Simulation summary

ordered AlSe0.5S0.5, two-dimensional crystal, in-plane strain: +3%, biaxial | PET-OMat-S (machine-learned potential) (remark: without LO-TO splitting) | highest zone-center phonon: 440 cm-1
ilmenite-type MnSnO3 (space group R-3), -3% biaxial strain in the (0001) plane | mBJ | calculated band gap: 1.74 eV
ZrOHCl (space group Pmm2, #25), (001) biaxial strain, ε = +0.8% | PBE | calculated band gap: 0.00 eV
MoSSe, sheet, +2% biaxial strain in its plane | r2SCAN (remark: doubtful) | electron affinity: 4.89 eV
C14 Fe2Hf, external pressure of 5 GPa | CHGNet 0.3.0 (machine-learned potential) | volume: 13.8 Å³/atom
WMo3S6Se2 (space group Pm), +1% uniaxial strain along [010] | r2SCAN+D3(BJ) | longest distance from Se to its first shell of neighbours: 2.531 Å | mean transverse strain: -0.194 %
alpha-MnTe (space group P6_3/mmc, #194), (0001) biaxial strain, ε = -1% | LDA | mean Fermi velocity: 3.463 10⁵ m/s | largest spin moment on one atom: 4.140 μB | energy relative to the unstrained cell: 1.164 meV/atom | mean in-plane stress, positive in tension: -0.909 GPa [experimental value: unstrained MnTe (NiAs type, P63/mmc): ordered moment = 5 μB (for Mn)]
Ni2AgNa13O9 (space group P3, #143) | PBE+U | calculated gap between filled and empty bands at the mesh's k-points, which can be wider than the band gap (0 if under 0.1 eV): 0.99 eV
ordered AlP0.375As0.625 (space group Pm, #6), ε = -3.6% along [001], all other strain components zero | PBEsol (remark: without LO-TO splitting) | highest zone-center phonon: 456 cm-1
ordered Ta0.5Nb1.5VC3 (space group C2/m, #12) | PET-MAD-S 1.6 (machine-learned potential) | volume: 10.6 Å³/atom
Ga4Al4N5P3 (space group Pm), -0.75% uniaxial strain along [001] | PBE+D3(BJ) | calculated band gap: 0.00 eV
LaO (space group Fm-3m) | PBEsol | bulk modulus: 141 GPa
MnPdCo2 (space group P2_1/m, #11) | r2SCAN (remark: doubtful: it includes the strain energy of another functional's geometry) | formation energy: 0.18 eV/atom
CSi2O6 (space group C2, #5) | vdW-DF-C09 | electron effective mass: 0.58 m_e
PtHfSi (space group F-43m, #216) | PET-OMat-S+D3(BJ) (machine-learned potential) | lowest optical phonon at the zone centre (negative if imaginary): 186.9 cm⁻¹
GaSc2Y2N5 (space group R3m, #160) | SevenNet-l3i5 (machine-learned potential) | lowest optical phonon at the zone centre (negative if imaginary): 81.22 cm⁻¹